Simulation summary

When a sheet of Sc2Ge2Se5 (P-3m1) (1 layer) is calculated with rVV10, the cleaving energy is 0.35 J m-2.
We ran PBE+D3(BJ) on a nanosheet of HfNbS4 (P2/m, no. 10) (thickness 1 layer) and found that its cleaving energy is 0.50 J m-2.
When a sheet of WMoTe4 (Pmn21) (1 layer) is calculated with PBE+D3(BJ), the cleaving energy is 0.58 J m-2.
When a sheet of BiSbSeTe2 (R3m) (3 layers) is calculated with LDA, the cleaving energy is 0.30 J m-2.
We ran PBE+D3(BJ) on a nanosheet of MoSTe (P63mc, no. 186) (5L) and found that its cleaving energy is 0.88 J m-2.
We ran LDA on a nanosheet of rhombohedral chromium tribromide (thickness 1 layer) and found that its cleaving energy is 0.24 J m-2.
When a nanosheet of CoC2N2S2 (C2/m, no. 12) (2L) is calculated with rev-vdW-DF2, the cleaving energy is 0.27 J m-2.
When a nanosheet of Sn2SSe (Amm2, no. 38) (thickness 1 layer) is calculated with rev-vdW-DF2, the cleaving energy is 0.47 J m-2.
When a nanosheet of HfSn2S5Se (Cm, no. 8) (thickness 1 layer) is calculated with PBE+D3(BJ), the cleaving energy is 0.33 J m-2.
When a nanosheet of CdI2-type hafnium diselenide (3L) is calculated with PBE+D3(BJ), the cleaving energy is 0.46 J m-2.
When a nanosheet of PbSnO2 (Imma, no. 74) (2L) is calculated with LDA, the cleaving energy is 0.40 J m-2.
We ran PBE+D3(BJ) on a nanosheet of Bi4S3Te3 (C2/m, no. 12) (2L) and found that its cleaving energy is 0.36 J m-2.